At the r2SCAN+rVV10 level, the reaction Hf(OiPr)4 → C12H27HfO4* + H* (by C-H scission; Hf(OiPr)4 = tetraisopropoxohafnium) at a full inhibitor layer of butanethiol (bound by BuSH → C4H9S* + ½ H2; 6.1 per nm²), less one molecule per cell, on clean W(110) surface (1.48 nm² supercell) (remark: the reference layer relaxed to a lower form) shows a reacting C-H distance at the transition state of 1.64 Å, a reacting H-W distance at the transition state of 1.84 Å and a reacting C-W distance at the transition state of 2.60 Å.
At the transition-state theory on r2SCAN+rVV10 level, the reaction Hf(NMe2)4 → C8H23HfN4* + H* (by C-H scission, on the surface's metal atoms; Hf(NMe2)4 = tetrakis(dimethylamido)hafnium) at a full inhibitor layer of aniline (bound by aniline → C6H6N* + ½ H2; 3.9 per nm²), less one molecule per cell, on bare TaN(100), cubic phase, distorted (lateral cell area 1.54 nm², under 10 Pa of gas) (remark: not checked against measurements; from a constrained structure, not a true saddle; the ideal slab's distortion is peculiar to this cell; with estimated vibrations) shows a Arrhenius activation energy of the reaction from the adsorbed state (250 °C) of 1.06 eV, a log10 of the prefactor of the reaction from the adsorbed state in s⁻¹ (250 °C) of 6.6 and a log10 of the rate constant of the reaction from the adsorbed state in s⁻¹ (250 °C) of -3.6.
According to rev-vdW-DF2//r2SCAN+rVV10, the reaction Ru(tmm)(CO)3 → C7H5O3Ru* + H* (by C-H scission, on the surface's metal atoms; Ru(tmm)(CO)3 = tricarbonyl(trimethylenemethane)ruthenium) at a full inhibitor layer of aniline (bound by aniline → C6H6N* + ½ H2; 4.0 per nm²) on Ru(0001) with a (2×2) overlayer of 0.25 ML O in hcp hollow sites (1.76 nm² supercell) (remark: not checked against measurements; includes a rearrangement of the surface; the inhibitors move aside, over an unknown barrier) has a reaction energy (from the separated reactants to the adsorbed products) of 1.54 eV.
At the ωB97M-V//r2SCAN+rVV10 level, the reaction MoH(C5H5)2* + H2 → MoH2(C5H5)2* + H* (with that H on an atom that held the fragment, and then MoC10H12 leaves to the gas) on a-Ta2O5 (4.7 OH/nm²) bearing O-MoH(C5H5)2* formed by O-H* + Cp2MoH2 → O-MoH(C5H5)2* + H2 (1.27 nm² supercell) (remark: not checked against measurements; a lower path may exist; one patch of a glass that a learned potential made; the precursor's own reaction is doubtful; the slab has a lower form) shows an activation barrier (from the adsorbed state) of 1.11 eV and a transition-state energy (relative to the separated reactants) of 1.01 eV.